Simulation summary

DFT (PBEsol) gives intermetallic VFeIr$_{2}$ (space group Pmmm, orthorhombic) (remark: without LO-TO splitting) a highest-frequency Γ mode without LO–TO splitting of 266 cm⁻¹.